Computed values

C<sub>13</sub>H<sub>10</sub>ClN<sub>3</sub>O<sub>3</sub> in P-1
functional: r2SCAN+rVV10
mean Bader charge (C): 0.49 e
mean Bader charge (H): 0.13 e
mean Bader charge (O): -1.20 e
mean Bader charge (N): -1.30 e
mean Bader charge (Cl): -0.21 e

TaPt3 in P21/m
functional: DFT (r2SCAN)
bulk modulus: 285 GPa

LiScW<sub>2</sub>O<sub>8</sub> in C2/c
functional: r2SCAN shifted to the HSE06 gap
refractive index at 589 nm (along b): 2.13
refractive index at 589 nm (at 28° from c): 2.21
refractive index at 589 nm (at 28° from a): 2.26

MgCuAl<sub>3</sub> in P2<sub>1</sub>/m
functional: DFT (r2SCAN)
volume: 16.0 Å³/atom

Rb<sub>2</sub>Zn<sub>2</sub>OS<sub>2</sub> in C2/m
functional: DFT (r2SCAN)
quadrupole coupling size (Zn): 17.4 MHz
highest NQR line (Zn): 4.90 MHz
field gradient Vzz (O): 10.3 ×10²¹ V/m²
field gradient's asymmetry (O): 0.15
quadrupole coupling size (O): 6.38 MHz
highest NQR line (O): 1.90 MHz

Mg<sub>3</sub>BN<sub>3</sub> in P4/mmm
functional: DFT (r2SCAN)
hole mass (in the ab plane): 0.65 m_e

Y<sub>2</sub>ScZrBi<sub>4</sub> in P2/m
functional: r2SCAN+rVV10
states at the Fermi level: 0.34 per eV per atom

Ag<sub>2</sub>GeF<sub>6</sub> in P2<sub>1</sub>/c
functional: DFT (r2SCAN)
bulk over shear modulus: 2.48
longitudinal sound speed: 1.75 km/s
transverse sound speed: 0.90 km/s
mean sound speed: 1.00 km/s
Debye temperature: 123 K
minimum lattice thermal conductivity: 0.34 W/(m K)

RbK6NaO in P1
functional: hybrid DFT (HSE06)
theoretical band gap: 0.00 eV

V<sub>2</sub>FeCo in P4/mmm
functional: DFT (r2SCAN)
plasma frequency: 4.11 eV
rms Fermi velocity: 3.09 ×10⁵ m/s
resistivity times mean free path: 9.65 ×10⁻¹⁶ Ω m²
lowest plasma frequency: 4.09 eV
highest plasma frequency: 4.15 eV
resistivity times mean free path along best axis: 9.56 ×10⁻¹⁶ Ω m²

YPdPtAl in P6<sub>3</sub>mc
functional: DFT (r2SCAN)
states at the Fermi level: 0.51 per eV per atom

RbUPuO6 in C2/m
functional: r2SCAN+U
mean Bader charge (Rb): 0.93 e
mean Bader charge (U): 3.05 e
mean Bader charge (Pu): 2.67 e
mean Bader charge (O): -1.11 e

K<sub>2</sub>BaAcF<sub>8</sub> in I-4m2
functional: DFT (r2SCAN)
mean Bader charge (K): 0.90 e
mean Bader charge (Ba): 1.73 e
mean Bader charge (Ac): 2.49 e
mean Bader charge (F): -0.75 e

Cu<sub>3</sub>Rh<sub>3</sub>Se<sub>8</sub> in R-3m
functional: DFT (r2SCAN)
mean interband ε2 from 800 to 2500 nm: 17

Hf<sub>3</sub>NbRh<sub>2</sub> in P4/mmm
functional: DFT (r2SCAN)
formation energy: -0.62 eV/atom

La<sub>2</sub>Pt<sub>9</sub>Zn in Cmmm
functional: DFT (r2SCAN)
electrons per atom (filled shells, La 5d): 2.0
band centre from the Fermi level (filled shells, La 5d): -3.31 eV
electrons per atom (filled shells, La 4f): 0.2
band centre from the Fermi level (filled shells, La 4f): -2.19 eV
electrons per atom (filled shells, Pt 5d): 9.0
band centre from the Fermi level (filled shells, Pt 5d): -3.19 eV

Ti<sub>2</sub>ON<sub>2</sub> in P1
functional: DFT (r2SCAN)
electron effective mass: 0.99 m_e

TlAgHgBr4 in P21/m
functional: r2SCAN+rVV10
electrons per atom (filled shells, Tl 6s): 2.0
band centre from the valence band top (filled shells, Tl 6s): -3.55 eV
electrons per atom (filled shells, Tl 6p): 0.8
electrons per atom (filled shells, Ag 4d): 9.9
band centre from the valence band top (filled shells, Ag 4d): -2.24 eV
electrons per atom (filled shells, Hg 5d): 10

CsAgFe<sub>2</sub>I<sub>8</sub> in P-3
functional: r2SCAN+U+rVV10
magnetic moment: 0.00 μB/atom

Cs<sub>2</sub>GeB<sub>4</sub>S<sub>9</sub> in C2
functional: r2SCAN+rVV10
formation energy: -0.79 eV/atom

monoclinic Co<sub>3</sub>Se<sub>4</sub>
functional: DFT (r2SCAN)
elastic constant (C46): -15.2 GPa

Pd<sub>4</sub>AgGa in Cmmm
functional: DFT (r2SCAN)
shear modulus: 41.3 GPa
Young's modulus: 114 GPa
Poisson ratio: 0.38
density: 11.1 g/cm³
hydrostatic bulk modulus: 162 GPa
universal anisotropy index: 2.7

ordered Mg<sub>0.75</sub>Zn<sub>0.25</sub>Po in P-43m
functional: r2SCAN+rVV10
electron effective mass: 0.10 m_e

Sr<sub>3</sub>PtP<sub>4</sub> in Immm
functional: DFT (r2SCAN)
theoretical band gap: 0.00 eV